Simulation summary

PET-OMAD-S (machine-learned potential) gives Ba2LaNbO6 (space group #12) (+3% [001] uniaxial strain) an energy relative to the unstrained cell of 6.318 meV/atom and a uniaxial stress, positive in tension of 4.190 GPa.